(11$\bar{2}$0)-oriented TiVMoN$_{3}$ surface [P$\bar{6}$, no. 174] | r2SCAN | surface formation energy 2.9 J m-2
Si$_{3}$C$_{4}$ [P4$_{2}$/mnm, no. 136] | HSE06 | theoretical E$_{gap}$ 0.9 eV
Er$_{3}$Zn$_{4}$Si$_{4}$ [C2/m, no. 12] | PBEsol, for its lowest face | specific surface energy 0.78 J m-2 | work function 4.02 eV
Ca$_{4}$LaV$_{3}$O$_{13}$ [P2$_{1}$/m, no. 11] | r2SCAN+U | volume 14 Å³ per atom